{"compound": "In8As7Sb", "space_group": "P-4m2", "system": "+1.2% biaxial strain in the (001) plane", "method": "HSE12", "remark": "doubtful: the k-mesh, or the interpolation on it, may be too coarse", "total energy per atom referenced to zero strain [meV/atom]": 2.725, "mean biaxial stress (tension positive) [GPa]": 1.240}
{"compound": "Hg3SSe2", "space_group": "#156", "system": "uniaxially strained by +1% along [0001]", "method": "GAM", "total energy per atom referenced to zero strain [meV/atom]": 0.416, "uniaxial stress σ (positive in tension) [GPa]": 0.518}